Computed values

According to DFT (r2SCAN), V_O with added H near the a-Al<sub>2</sub>O<sub>3</sub>/a-InGaZn<sub>4</sub>O<sub>7</sub> interface (6.4 Å into the a-InGaZn<sub>4</sub>O<sub>7</sub> from interface 1) (remark: one site in one model; shallow levels aren't counted; the passivant doesn't stay bonded at the defect; includes a wider rearrangement of the stack) has a stable charge state at the a-InGaZn<sub>4</sub>O<sub>7</sub> VBM of 3 e and a q at E<sub>F</sub> = E<sub>CBM</sub> of amorphous InGaZn<sub>4</sub>O<sub>7</sub> of 1 e.
At the TASK level, an O vacancy with added 2 H near the interface of amorphous HfO2 on amorphous InGaZn4O7 (1.8 Å into the amorphous InGaZn4O7 from interface 1) (remark: one site in one model; shallow levels aren't counted; the passivant doesn't stay bonded at the defect; its depth differs with its charge) shows a stable charge state at the a-InGaZn<sub>4</sub>O<sub>7</sub> VBM of 4 e and a q at E<sub>F</sub> = E<sub>CBM</sub> of amorphous InGaZn<sub>4</sub>O<sub>7</sub> of 2 e.